We ran r2SCAN+rVV10 on zincblende MgSe and found that its phonon cutoff frequency is 345 1/cm, its highest LO phonon frequency at Γ is 345 1/cm, its centroid of the phonon DOS is 193 1/cm, its Debye temp. (from avg. phonon frequency) is 371 K, its largest frequency gap in the phonon band structure is 96 1/cm and its vibrational zero-point energy is 35.9 meV per atom.
When electrons in Cs2AgBiCl6 double perovskite (Fm-3m) is calculated with HSE06 + spin-orbit coupling, the thermopower S with 1e+18 carriers/cm³ at 600 K is -650 uV/K, the thermopower S with 1e+19 carriers/cm³ at 600 K is -452 uV/K, the thermopower S with 1e+20 carriers/cm³ at 600 K is -260 uV/K and the thermopower S with 1e+21 carriers/cm³ at 600 K is -83 uV/K.
When rhombohedral RuCa4O6 (R-3c) is calculated with r²SCAN, the percent a-axis strain at 1% volumetric strain is 0.39 and the axial strain εc (%) at a volume strain of 1% is 0.22.
When beta-FeLiPO4 is calculated with r2SCAN+U, the Li RMS displacement per axis at 0 K is 0.089 Å, the Fe RMS displacement per axis at 0 K is 0.042 Å, the P RMS displacement per axis at 0 K is 0.039 Å and the O RMS displacement per axis at 0 K is 0.056 Å.
We ran r2SCAN+rVV10 and r2SCAN on orthorhombic NbAg3Te2Se2 (Cmm2) (remark: signs depend on the cell's orientation) and found that its piezoelectric matrix element d15 (strain-charge form) is -14.3 pC/N, its piezoelectric matrix element d24 (strain-charge form) is 12.7 pC/N, its piezoelectric matrix element d31 (strain-charge form) is -2.9 pC/N, its piezoelectric matrix element d32 (strain-charge form) is 3.7 pC/N and its piezoelectric matrix element d33 (strain-charge form) is 0.4 pC/N.
We ran r2SCAN+rVV10 and r2SCAN on MoTeS (R3m) and found that its averaged LO-phonon energy ELO is 25 meV.
When Na6CdO4 (P42/nmc) (at 300 K) is calculated with r²SCAN, the phonon frequency below which 50% of the heat is carried for a grain size of 100 nm is 60 1/cm and the phonon frequency below which 90% of the heat is carried for a grain size of 100 nm is 210 1/cm.
When n-type conduction in orthorhombic Ag2GeTeS2 (Imm2) is calculated with r2SCAN + spin-orbit coupling (remark: The undoped crystal's own electrons and holes change the coefficient by 10 μV/K or more up to 10¹⁸ per cm³ at 600 K and up to 10¹⁹ at 900 K, and the second set's often at heavier doping and lower temperature too. Those values hang on the gap, and on giving electrons and holes the same relaxation time. r2SCAN usually makes a gap too narrow. HSE06 gives these bands a gap of 0.97 eV), the thermopower S with 1e+18 carriers/cm³ at 600 K is -385 uV/K, the thermopower S with 1e+19 carriers/cm³ at 600 K is -274 uV/K, the thermopower S with 1e+20 carriers/cm³ at 600 K is -167 uV/K and the thermopower S with 1e+21 carriers/cm³ at 600 K is -48 uV/K.
We ran HSE06 + spin-orbit coupling on electrons in Zn4TeSe2S (I-42m) and found that its thermopower S with 1e+18 carriers/cm³ at 600 K is -340 uV/K, its thermopower S with 1e+19 carriers/cm³ at 600 K is -158 uV/K and its thermopower S with 1e+20 carriers/cm³ at 600 K is -47 uV/K.
When orthorhombic GaInAg2Sr (Imm2) is calculated with r²SCAN, the ρa(300 K) is 23 μΩ·cm, the b-axis resistivity at 300 K is 18 μΩ·cm and the ρc(300 K) is 18 μΩ·cm.
We ran r2SCAN+U on monoclinic CaCrO5As (C2/c) and found that its phonon contribution to the Helmholtz free energy (T = 50 K) is 74 meV per atom, its phonon contribution to the Helmholtz free energy (T = 100 K) is 73 meV per atom, its phonon contribution to the Helmholtz free energy (T = 200 K) is 65 meV per atom, its phonon contribution to the Helmholtz free energy (T = 298 K) is 50 meV per atom, its phonon contribution to the Helmholtz free energy (T = 600 K) is -30 meV per atom and its phonon contribution to the Helmholtz free energy (T = 1000 K) is -190 meV per atom.
When InGaSb2 (I-42d) (at 600 K) is calculated with r2SCAN+rVV10, the frequency below which phonons contribute 50% of κL is 28 1/cm and the frequency below which phonons contribute 90% of κL is 78 1/cm.